Electron carriers in Ca₄Mg[B₄O₆(OH)₆](CO₃)₂ (C2/m) was studied in r2SCAN + SOC, where its 600 K Seebeck coefficient when doped to 1e+18 carriers per cubic centimeter equals -650 μV/K, its 600 K Seebeck coefficient when doped to 1e+19 carriers per cubic centimeter equals -452 μV/K, its 600 K Seebeck coefficient when doped to 1e+20 carriers per cubic centimeter equals -255 μV/K and its 600 K Seebeck coefficient when doped to 1e+21 carriers per cubic centimeter equals -65 μV/K.
K₂CuBr₃ (Pnma) was studied in r2SCAN+rVV10, where its average volume per atom equals 28.9 Å^3/atom.
Ca₂MoO₅ (C2) (at 600 K) was studied in r²SCAN, where its 3rd-order/2nd-order force ratio in percent for thermal displacements with classical statistics equals 21, its percent of heat-carrying phonon scattering due to four-phonon processes equals 16 and its percent of lattice heat conduction due to interband phonon tunneling equals 17.
Cu₆SnO₈ (Fm3̄m) was studied in r²SCAN, where its Cu–O nearest-neighbor distance equals 1.92 Å and its Sn–O nearest-neighbor distance equals 2.21 Å.
Within r²SCAN, Th₂O(PO₄)₂ (Cmce) is found to have a root-mean-square displacement of Th along one axis at 298 K of 0.070 Å, a root-mean-square displacement of P along one axis at 298 K of 0.075 Å and a root-mean-square displacement of O along one axis at 298 K of 0.116 Å.
Within r2SCAN + SOC, electron carriers in ordered W₀.₅Mo₀.₅S₂ (Cmm2) (remark: The undoped crystal's own electrons and holes change the coefficient by 10 μV/K or more up to 10¹⁸ per cm³ at 900 K, and the second set's often at heavier doping and lower temperature too. Those values hang on the gap, and on giving electrons and holes the same relaxation time. r2SCAN usually makes a gap too narrow. HSE06 gives these bands a gap of 1.49 eV) is found to have a maximum power factor per unit relaxation time (PF/τ) at 300 K of 22 ×10¹⁰ W/(m K² s), a maximum power factor per unit relaxation time (PF/τ) at 600 K of 59 ×10¹⁰ W/(m K² s) and a maximum power factor per unit relaxation time (PF/τ) at 900 K of 91 ×10¹⁰ W/(m K² s).
Ba4PtO6 (R-3c) (at 600 K) was studied in r²SCAN, where its frequency at which the normalised accumulated lattice thermal conductivity for 100 nm crystallites reaches 50% equals 57 cm-1 and its frequency at which the normalised accumulated lattice thermal conductivity for 100 nm crystallites reaches 90% equals 180 cm-1.
Within r²SCAN, SrP₇ (P2₁/c) is found to have an ε_∞ of 9.25, an ionic dielectric constant ε_ion of 1.82, an index of refraction of 3.04, a birefringence of 0.579, an optical reflectivity at photon energies below E_g of 0.255 and an electronic polarizability of 30.9 Å³ per formula unit.
chalcopyrite MgSiN2 (I-42d) was studied in r²SCAN, where its root-mean-square displacement of Mg along one axis at 0 K equals 0.049 Å, its root-mean-square displacement of Si along one axis at 0 K equals 0.038 Å and its root-mean-square displacement of N along one axis at 0 K equals 0.049 Å.
Within r2SCAN+U, AgNiAuO₄ (Imma) (at 300 K) is found to have a lattice thermal conductivity κ_L in the a direction of 2.3 W m⁻¹ K⁻¹, a lattice thermal conductivity along [010] of 2.5 W m⁻¹ K⁻¹ and a lattice thermal conductivity along the c axis of 2.2 W m⁻¹ K⁻¹.
Ba₂Nb₁₅O₃₂ (R3̄) was studied in r²SCAN, where its root-mean-square displacement of Ba along one axis at 0 K equals 0.045 Å, its root-mean-square displacement of Nb along one axis at 0 K equals 0.034 Å and its root-mean-square displacement of O along one axis at 0 K equals 0.056 Å.
Within r²SCAN, Lu₃Al₅O₁₂ (Ia3̄d) is found to have an average phonon frequency of the Lu atoms of 135 cm-1, an average phonon frequency of the Al atoms of 461 cm-1 and an average phonon frequency of the O atoms of 492 cm-1.